PdNa2C2 in #164; rSCAN; harmonic average of the effective mass of holes over crystal directions 0.774 mₑ
HfZnP2 in #160; PBE; harmonic average of the effective mass of holes over crystal directions 0.579 mₑ; G_VRH 15.38 GPa; modulus of elasticity (Hill average) 42.65 GPa; stiffness matrix element C11 98.49 GPa; stiffness matrix element C12 52.59 GPa
ordered Hg0.25Zn0.75S in #156; GLLB-SC; harmonic average of the effective mass of holes over crystal directions 0.529 mₑ
Sn2ZnMgO6 in #146; PBE; harmonic average of the effective mass of holes over crystal directions 2.055 mₑ
SnGe2N4 in #6, -2.25% strain along [100], no Poisson relaxation; PBE (remark: doubtful); harmonic average of the effective mass of holes over crystal directions 2.084 mₑ
InSc5N6 in #65; PBE (remark: doubtful); harmonic average of the effective mass of holes over crystal directions 0.340 mₑ
ZrGeO4 in #18; PBE; harmonic average of the effective mass of holes over crystal directions 1.734 mₑ
K3Sb2Cl9 in #150, +3% biaxial strain parallel to (0001); optB88-vdW; harmonic average of the effective mass of holes over crystal directions 0.833 mₑ
ordered AlP0.75As0.25 in #121; rSCAN; harmonic average of the effective mass of holes over crystal directions 0.337 mₑ; G_VRH 50.26 GPa; modulus of elasticity (Hill average) 126.5 GPa; stiffness matrix element C11 133.0 GPa; stiffness matrix element C12 64.36 GPa
ScInGa2O6 in P-3m1; PBEsol; harmonic average of the effective mass of holes over crystal directions 2.215 mₑ
LaYScAlO6 in R3; r²SCAN (remark: doubtful); harmonic average of the effective mass of holes over crystal directions 1.067 mₑ
K2SnGeI6 in Pm; r²SCAN (remark: doubtful); harmonic average of the effective mass of holes over crystal directions 0.885 mₑ
Sn2GeSiO8 in P2/m, +0.75% biaxial strain in the (001) plane; r²SCAN+D3(BJ); harmonic average of the effective mass of holes over crystal directions 1.492 mₑ
SrS2 in I4/mmm; rSCAN; harmonic average of the effective mass of holes over crystal directions 0.897 mₑ
Ga3PAsSb in #8; LDA (remark: doubtful: the gap is so narrow that the bands may be inverted); harmonic average of the effective mass of holes over crystal directions 0.061 mₑ
K2NiF4-type Ca2SiO4 in I4/mmm, +2% biaxial strain in the (110) plane, other dimensions held; r²SCAN (remark: doubtful); harmonic average of the effective mass of holes over crystal directions 1.097 mₑ